Computed values

ReGd4Br4 in P4/ncc, no. 130 by r2SCAN+rVV10 → in-plane (ab) hole effective mass 5.5 mₑ, hole effective mass along [001] 0.64 mₑ
PdSc6As2S3 in C2/m, no. 12 by DFT (r2SCAN) → ε″ (interband, 3 eV) 7.1, ε″ (interband, 5 eV) 8.5